Simulation summary

crystal; space group; case; theory; remark; ΔV_rel (q = +2, EF = EV) [Å^3]; V_rel (q = +2, EF = CBM) [Å^3]
IGZO; P2/m; interstitial F atom next to F incorporated on the O sublattice, ordered-cation model, ground-state structure for each q; HSEsol; not checked against measurements; 14.7; 22.0